D024 Pt₃Ti in P6₃/mmc, hexagonal, at the r2SCAN equilibrium geometry / HSE06 hybrid DFT / average Fermi velocity: 4.89 ×10⁵ m/s
Ru in P63/mmc, Hf migration by the vacancy mechanism, on Ru's site, paired with a vacancy of Ru / r2SCAN meta-GGA (remark: this method missed its lab check on differences between solutes) / Q with thermal equilibrium vacancies: 4.75 eV / activation energy of diffusion at a fixed vacancy concentration: 1.93 eV
Mo in Im3̄m, cubic, Pd_Mo at the unstable stacking fault along the 1/2[11̄1] slip path on (110) / r2SCAN meta-GGA / Bader charge on Pd at the site closest to the fault plane: -0.87 e / shortest interatomic distance from Pd at the site adjacent to the fault plane (closest site): 2.721 Å / palladium Bader net charge away from the fault (bulk-like site): -0.88 e / shortest bond length of Pd in the bulk-like region away from the fault: 2.778 Å / relaxation volume at a bulk-like site far from the fault plane: -0.6 Å³
non-crystalline Ga₂O₃, Ga atom (bonded to 4 O and 1 H; to 5 O without the defect; 1.77 Å from the defect) at an O vacancy holding one H (charge +1; as H on metal; the missing O was bonded to 3 Ga; nearest metals Ga at 1.8 Å, Ga at 1.9 Å, Ga at 2.4 Å, Ga at 3.3 Å and Ga at 3.6 Å) / LAK on r2SCAN geometries (remark: such values missed their lab check; a learned potential made the glass) / ⁷¹Ga quadrupolar coupling constant C_Q: 9.8 MHz
reaction NH* + O* → OH* + N* on Mo/N-terminated β-Mo2N(001) / harmonic transition-state theory on rev-vdW-DF2 (remark: this method missed its lab check on barriers; the barrier may be too low, as DFT didn't follow the whole path; a much lower path may exist) / 200 °C forward rate constant per site at unit coverages, log10(k/s⁻¹): -0.3 / 300 °C forward rate constant per site at unit coverages, log10(k/s⁻¹): 1.9 / 400 °C forward rate constant per site at unit coverages, log10(k/s⁻¹): 3.5 / lg(k_rev/s⁻¹) at 300 °C, site-normalised, unit coverages: 4.3
amorphous GaZnO_x (Ga/Zn = 2/1), Ga atom (neighbours O at 1.86, 1.87, 1.91 and 2.11 Å; nearest metal Ga at 2.65 Å; 4.86 Å from the defect) at an O vacancy holding one H (charge 0; as H on metal; the missing O was bonded to 2 Ga and 2 Zn; nearest metals Zn at 1.7 Å, Ga at 2.1 Å, Zn at 2.4 Å, Ga at 2.5 Å and Ga at 3.5 Å) / HSE06 on r2SCAN geometries (remark: not checked against measurements; a learned potential made the glass; this method's Ga and In couplings were 30 to 70% too small in two measured radicals; the isotropic part lacks core polarization; this form is never the stable one in HSE06) / isotropic component of the ⁶⁹Ga hyperfine coupling tensor: 864 MHz / smallest-magnitude principal value of the ⁶⁹Ga hyperfine tensor: 832 MHz / principal value of A(⁶⁹Ga) with the second-largest magnitude: 841 MHz / ⁶⁹Ga hyperfine coupling A_zz (largest-magnitude principal value): 919 MHz
the reaction BBB* → B2* + B* on Al/Ni-terminated NiAl(110) / RPBE//rev-vdW-DF2 (remark: the saddle has no imaginary mode on a rigid slab; the surface itself rearranges) / intrinsic activation energy of the surface step, from the adsorbed reactant: 1.40 eV
ionization of neutral Cu(NO₃)(H₂O)₃ in water yielding the Cu(NO₃)(OH)⁻ anion, H⁺ and 2 H₂O, ligand, in any protonation state: nitrate / ωB97M-V/C-PCM//B3LYP-D4 with no outer waters and a literature proton hydration energy (remark: the same calculation in ωB97M-V/SMD missed its lab check) / negative base-10 logarithm of the acid dissociation constant at 25 °C: 6.8
clean anatase TiO₂(101), surface O atom (bonded to 3 Ti; 2.4 Å below the surface's top heavy atom; one of 6 alike) / r2SCAN ΔSCF on r2SCAN+rVV10 geometries / O 1s CEBE (vs. vacuum, calibrated to one measured line): 536.18 eV / O 1s chemical shift referenced to the substrate's own O 1s line: 0.60 eV / initial-state component of the O 1s binding energy shift with respect to the substrate line: 0.36 eV / relaxation contribution to the O 1s chemical shift with respect to the substrate peak: 0.24 eV
Cl at the Mo(110)/Si-terminated 3C-SiC(111) coincidence interface, solute on the most compressed Mo site, one per 0.84 nm², 6:5 cell match, 19.5° rotation, SiC strain 2.3% and 0.2% / r2SCAN meta-GGA (remark: not checked against measurements; an idealized interface, with no sites tried inside the SiC) / segregation energy ΔE_seg from a bulk Mo substitutional site (negative if bound): -0.73 eV
α-GeTe, W(Ge) defect, atoms exchanged with reservoirs of the pure elements / r2SCAN+rVV10 with HSE06 band edges (remark: not checked against measurements) / energy of defect formation with the Fermi level at the gap centre: 2.26 eV / favored charge state for the Fermi level at the gap center: 1 e
InN in P63mc, slip by 1/3[-12-10] on (10-10), between atomic planes 2.04 Å apart, under 2% compressive biaxial strain in the plane / r2SCAN meta-GGA (remark: not checked against measurements) / unstable stacking fault energy γ_usf with relaxation only normal to the slip plane: 1290 mJ/m² / fraction of the full slip at which the generalized stacking fault energy peaks, relaxed only along the normal: 0.5 / theoretical shear strength from the maximum slope of the γ-surface slip path, with relaxation only perpendicular to the slip plane: 12.19 GPa
Al₂Cu in I4/mcm, tetragonal, freestanding nanowire (growth direction [001], diameter 0.83 nm), Al₁₂Cu₆ per period, 18 atoms in total / PBEsol on rescaled r2SCAN geometries (remark: not checked against measurements) / formation energy per atom relative to the parent bulk crystal at 0 K: 0.672 eV/atom / surface excess energy based on nominal area at 0 K: 1.54 J/m^2
GaN, v(Ga)–Fᵢ center, charge -2, atom: F with 1 N at 1.47 Å, part of the defect / PBEsol ΔSCF on r2SCAN geometries (remark: such values missed their lab check, which had only other elements; less sure, as charge may have moved towards the hole) / F 1s BE shift referenced to the fluorine-on-nitrogen defect with charge +2: -2.67 eV
amorphous InGaZnO_x (In/Ga/Zn molar ratio 1/3/2), O atom (bonded to 1 In and 3 Zn; 2.38 Å from the defect) at interstitial H (charge +1; as a hydroxyl; nearest metals Ga at 2.4 Å, Zn at 2.5 Å, Zn at 2.8 Å, Zn at 2.9 Å and Zn at 2.9 Å) / r2SCAN meta-GGA (remark: such values missed their lab check; a learned potential made the glass; the sign means little, as η is near 1) / ¹⁷O QCC (C_Q): 1.82 MHz / η_Q: 0.97
Ga₉Pd₂Lu₃ in Immm, orthorhombic, r2SCAN-relaxed structure, a < b < c / r2SCAN with spin–orbit coupling / a-axis ρ₀λ figure of merit in the constant-mean-free-path approximation: 30.8 ×10⁻¹⁶ Ω m² / b-axis ρ₀λ figure of merit in the constant-mean-free-path approximation: 36.3 ×10⁻¹⁶ Ω m² / ρλ along the c axis at constant λ: 43.4 ×10⁻¹⁶ Ω m² / product of bulk resistivity and electron mean free path ρ_0λ (constant λ, conductivity averaged over directions): 36.1 ×10⁻¹⁶ Ω m²